First-principles data

crystal & space group & method & remark & formation energy per atom [eV/atom] \\
\hline
trigonal Al$_{3}$Ga$_{2}$InP$_{6}$ & P3m1 & DFT-LDA & doubtful: it includes the strain energy of another functional's geometry & -0.45 \\